When Lu substituting for Gd (15-fold site) in Gd2Ni12As7 (space group P-6) (1 in 4) is calculated with r²SCAN, the mean density of states in a window of roughly ±0.4 eV centred on EF is 0.560 states/eV per atom, the DOS spin polarization near EF is -3.57 %, the net spin magnetic moment per cell is 21.64 μ_B and the max. atomic spin moment ms is 7.109 μ_B.